First-principles data

Q: What does PW6B95-D3(BJ)//ωB97X-D3(BJ) give for the gas-phase ligand exchange NbH3Cp2 + Zn(C2H5)2 → NbH2(C2H5)Cp2 + ZnH(C2H5) (remark: not checked against measurements)?
A: The enthalpy of activation at 298 K (singlet pathway, from separated reactants) is 116.9 kJ/mol.

Task: estimate the transition-state theory with Eckart tunneling on PBE0-D3(BJ)//ωB97X-D3(BJ) result for the gas-phase silylation Mo(N(CH3)2)4 + Si2H6 → Mo(N(CH3)2)3(SiH3) + SiH3N(CH3)2 (remark: not checked against measurements; needs a change of spin, so may be far slower; another path may be far faster).
Answer: log10 of the HPL rate coefficient (cm³ molecule⁻¹ s⁻¹) on the singlet PES at 100 °C -26.3, log10 of the HPL rate coefficient (cm³ molecule⁻¹ s⁻¹) on the singlet PES at 200 °C -24.1, log10 of the HPL rate coefficient (cm³ molecule⁻¹ s⁻¹) on the singlet PES at 300 °C -22.6 and log10 of the HPL rate coefficient (cm³ molecule⁻¹ s⁻¹) on the singlet PES at 400 °C -21.5

Q: What does DD-PBE0 on HSE06 geometries give for Fᵢ–Oᵢ in zinc-blende Si₀.₅Ge₀.₅ in F-43m, no. 216 (an ordered alloy, charge 0, spin 1/2, about Cs symmetry, nucleus: O with 1 Si at 1.62 Å and 1 Ge at 1.86 Å, part of the defect, 2.61 Å from the atom with the most spin) (remark: this charge is never the stable one; sensitive to the k-mesh)?
A: The isotropic ¹⁷O hyperfine constant A_iso is -47.4 MHz, the anisotropic part b of the ¹⁷O hyperfine interaction (A∥ = a_iso + 2b) is -4.00 MHz, the ¹⁷O quadrupole coupling constant is -5.32 MHz and the N↑ − N↓ in the atom's Voronoi cell is 0.039 electrons.

Task: estimate the ωB97M-V//ωB97X-D3(BJ) result for the vapor-phase protonolysis Rh(C5H4Et)(CO)2 + N₂H₄ → Rh(NH₂NH)(CO)₂ + C5H5Et (EtCpH: 1-ethylcyclopentadiene) (remark: this method missed its lab check on activation energies).
Answer: enthalpy of activation at 298 K (singlet pathway, from separated reactants) 122.9 kJ/mol

Task: estimate the r²SCAN ΔSCF result for Ca_{Ga}–Gaᵢ in beta-gallium sesquioxide in C2/m, no. 12 (charge +2, on the Ga site with 4 O at 1.84 to 1.87 Å and the Ga site with 6 O at 1.94 to 2.07 Å, atom: Ca with 7 O at 2.05 to 2.59 Å, part of the defect) (remark: such values missed their lab check, which had only other elements).
Answer: Ca 2p core-level binding energy shift relative to substitutional Ca on the Ga site in charge state -1 1.56 eV, initial-state contribution to the Ca 2p core-level shift relative to substitutional Ca on the Ga site in charge state -1 1.73 eV and core-hole screening contribution to the Ca 2p binding-energy shift with respect to substitutional Ca_Ga with charge -1 -0.17 eV

Q: What does hybrid DFT (HSE06) give for interstitial H (charge 0; as H on metal; nearest metals In at 2.1 Å, In at 2.7 Å, In at 2.8 Å, Zn at 3.0 Å and In at 3.4 Å) in low-density a-InGaZnO₄ model with ρ = 5.53 g·cm⁻³ (remark: not checked against measurements; a learned potential made the glass)?
A: The negative-U indicator E(q) − [E(q+1) + E(q−1)]/2, positive if this form is never stable, counting only the hydride at -1 is 2.09 eV.

Q: What does DFT (r2SCAN) give for tellurium-doped Si₃Ge (P-4m2) containing 3.8×10²⁰ cm⁻³ of substitutional Te_Ge (3.12% of that sublattice) (atomically ordered alloy, regular array of charge-neutral dopants, local symmetry -42m, undoped lattice constants from r2SCAN) (remark: not checked against measurements)?
A: The mean Te nearest-neighbour bond length is 2.654 Å, the Te off-center displacement is 0.00 Å and the mean nearest-neighbour distance at the substitution site in the pristine host is 2.396 Å.

Q: What does ωB97X-D3(BJ) give for the transition structure for formation of SiH₃Cl and SiH₃CH₃ via gas-phase ligand exchange of SiH₂ClCH₃ with SiH₄ (singlet-state reaction)?
A: The breaking Si–C bond length is 2.09 Å, the Mayer bond order of the breaking Si–C bond is 0.60, the breaking Si–H bond length is 1.78 Å, the Mayer bond order of the breaking Si–H bond is 0.35, the r_Si–H (forming bond) is 1.62 Å and the BO_Mayer(Si–H) of the forming bond is 0.54.

Q: What does harmonic transition-state theory on rev-vdW-DF2 give for the reaction Ir(hfac)(CO)* → Ir(hfac)* + CO* on Ir(100) (hfac: hexafluoroacetylacetonate) (remark: this method missed its lab check on barriers; a bond is so stretched that an adsorbate may be little more than its pieces; the barrier may be far too high, as the path may not begin at the reactant's lowest pose)?
A: The log10(k1/s⁻¹), forward step, T = 200 °C is 8.1, the log10(k1/s⁻¹), forward step, T = 300 °C is 8.9 and the log10(k1/s⁻¹), forward step, T = 400 °C is 9.5.

Q: What does rev-vdW-DF2 give for the band of the scissor of SiH2 bonded to two Ge (one mode per cell) at the reacting site before the step SiH2* → SiH* + H* (bridging neighbouring atoms of two dimers in one row (Ge and Ge)) on (2×1)-reconstructed Si(001) with all other surface sites left bare (supercell cross-section 2.4 nm²)?
A: The harm. freq. is 874 cm-1.

Q: What does DFT (PBEsol) give for the Hfᵢ defect in monoclinic zirconium(IV) oxide (minimum-energy geometry along the jump path) (remark: a rival form or path lies close; not checked against measurements)?
A: The relaxation volume in charge state +2 with the Fermi level at the valence band maximum is 14.9 Å3 and the defect relaxation volume in charge state +2 at EF = E_CBM is 16.8 Å3.

Q: What does hybrid DFT (HSE06) give for the Cd_{Ge} defect in α-germanium (at the measured lattice, charge -1, spin 1/2, about Cs symmetry, nucleus: Ge with 3 Ge at 2.41 to 2.45 Å and 1 Cd at 2.52 Å, 4.12 Å from the atom with the most spin, mean of 2 alike) (remark: probably depends on the cell's size; sensitive to the k-mesh)?
A: The N↑ − N↓ in the atom's Voronoi cell is 0.042 electrons, the atomic s spin population ρs (PAW sphere) is 0.002 electrons, the p-orbital spin population in the atom's PAW sphere is 0.023 electrons and the d-orbital spin population in the atom's PAW sphere is 0.001 electrons.

Task: estimate the DFT (r2SCAN) result for an O atom (bonded to 2 In, 1 Ga and 1 Zn; 2.72 Å from the defect) at interstitial H (charge +1; as a hydroxyl; nearest metals Zn at 2.3 Å, In at 2.6 Å, In at 2.6 Å, In at 2.6 Å and In at 3.0 Å) in a-InGaZnO (In:Ga:Zn = 3:1:1) (remark: such values missed their lab check; a learned potential made the glass; the structure isn't a minimum in HSE06; includes a lasting rearrangement of the glass).
Answer: electric quadrupole coupling constant C_Q of the O-17 nucleus 2.12 MHz and η (EFG) 0.79

Q: What does r²SCAN-D4//ωB97X-D3(BJ) give for the gas-phase ligand exchange TaCp(CO)4 + AlCl3 → TaCl(CO)4 + AlCpCl2 (remark: not checked against measurements)?
A: The H(TS) − ΣH(isolated starting reactants) at 298 K for step 1 of 2 on the singlet path is 56.3 kJ/mol.

Q: What does hybrid DFT (HSE06) give for an As vacancy near the interface of Al2O3 on Ga-terminated GaAs(001) (4.7 Å into the GaAs from interface 1, the upper cation-terminated (001) face of GaAs against Al2O3, at a site bonded to 4 Ga) (remark: one site in one model; a metastable level; the defect moves or rebonds away from this site; this method missed its lab check)?
A: The ε(-1/-2) − E_VBM, GaAs is 1.14 eV, the EC − Et (-1/-2, GaAs) is 0.11 eV, the thermodynamic transition level ε(-1/-2) relative to the valence band maximum of amorphous Al₂O₃ is 3.88 eV, the E_CBM(a-Al₂O₃) − ε(-1/-2) is 1.56 eV, the ε(-2/-3) − E_VBM, GaAs is 0.70 eV and the EC − Et (-2/-3, GaAs) is 0.54 eV.

Task: estimate the DD-r²SCAN result for Si on C's site next to interstitial H in C in Fd-3m (net spin 0 μB at charge +1 and 1 μB at charge 0, in a metastable form at charge +1) (remark: the pair isn't bound at some charges).
Answer: configuration-coordinate difference ΔQ between the q = +1 and q = 0 equilibrium geometries 2.52 amu^½ Å and largest single-atom relaxation between charge states +1 and 0 1.18 Å